| crystal | case | functional | remark | result |
|---|---|---|---|---|
| gaseous GeH3(vinyl) | name: vinylgermane | ωB97X-D3(BJ) | - | zero point energy (ZPE) 1.796 eV |
| a-HfO2 (6.7 OH/nm²) | reaction [C4H10O3P]H* + HfI4 → [C4H10O3P]HfI3* + HI at a full inhibitor layer of butylphosphonic acid (bound by BuPO3H2 + OH* → PC4H10O3* + H2O; 3.3 per nm²), A = 1.19 nm² per cell | optB88-vdW//r²SCAN+rVV10 | not checked against measurements; one patch of a glass that a learned potential made; the top may be a constrained point on the way into the layer | transition-state energy relative to the separated reactants -0.49 eV |
| isolated neutral Cl–Bi diatomic system | most stable electronic state found, E = 0 for the dissociated atoms | scalar-relativistic r²SCAN | not checked against measurements; lacks spin-orbit coupling, which matters here | pair interaction energy at an interatomic distance of 1.6 Å 13.90 eV; pair interaction energy at an interatomic distance of 1.8 Å 3.726 eV; pair interaction energy at an interatomic distance of 2 Å -0.816 eV; pair interaction energy at an interatomic distance of 2.2 Å -2.623 eV |
| Ru(0001) slab with an ordered (2×2) overlayer of O adatoms in threefold hcp positions (¼ monolayer) | C atom (bonded to H and 2 C, and to Ru of the surface; C-C 1.42 to 1.46 Å, C-surface Ru 2.36 Å) of intact adsorbed thiophene, surface coverage 0.99 nm⁻² | RPBE ΔSCF on r²SCAN+rVV10 geometries | not checked against measurements; partly dissociated, with a bond stretched by over 18%; a bond of the surface opens | core-level C 1s binding-energy shift (relative to C bonded to H and 2 C in gaseous thiophene, after adding the adsorbate-free surface's work function) -0.89 eV |
| TiO2:Al (rutile, 2 Al_Ti + 1 V_O in 8 f.u.) | film orientation: (101), biaxial strain: +1%, configuration: lowest-energy found, space group: P1, axes: ideal rutile, single domain, T: 0 K, strain fixed | r²SCAN+rVV10 with PBEsol's Born charges and ε∞ | this method missed its lab check; undoped rutile TiO2 comes out much too soft | out-of-plane differential permittivity averaged over fields from −1 to +1 MV/cm 59.5; out-of-plane ΔP at 1 MV/cm (stiffer polarity) 5.07 μC cm⁻²; energy stored per unit volume at a through-thickness field of 1 MV/cm of the stiffer polarity 2.49 J/cm³ |
| *PH2 → *PH + *H on Mo3Si(110) (Si-terminated) | - | RPBE//rev-vdW-DF2 | - | barrier height from the adsorbed reactant to the transition state 0.34 eV |
| wurtzite zinc monoxide | substitutional C on the O site, neutral defect with 2 unpaired electrons, concentration 1 × 10²⁰ cm⁻³, directionally averaged | r²SCAN + T-matrix and Boltzmann transport | this method missed its lab check; leaves out scattering by the defect's spin or reorientation; the change in the bonds probably reaches beyond the atoms calculated | k_L (T = 200 K) 53.3 W m-1 K-1; k_L (T = 400 K) 26.8 W m-1 K-1; k_L (T = 600 K) 17.3 W m-1 K-1 |
| the gas-phase oxygen transfer MoOCl3 + CO → MoCl3 + CO2 | - | r²SCAN-D4//ωB97X-D3(BJ) | the same calculation in ωB97M-V missed its lab check on activation energies | activation enthalpy at 298 K relative to the separated reactants on the doublet surface 93.7 kJ mol⁻¹ |